AgAlGeSe3S (space group #1) by MACE-MPA-0 (machine-learned potential) → transverse speed of sound in a polycrystal 1.837 km/s, elastic Debye temperature 207.6 K
Ni3AgN (space group #221), ε_biax = +3% in the (001) plane, all other strains zero by HSE → density of states within about 0.2 eV of the Fermi level 0.219 states/eV per atom, spin polarisation near the Fermi level 5.14 %, largest spin moment on one atom 0.617 μB, energy relative to the unstrained cell 17.77 meV/atom, mean in-plane stress, positive in tension 8.413 GPa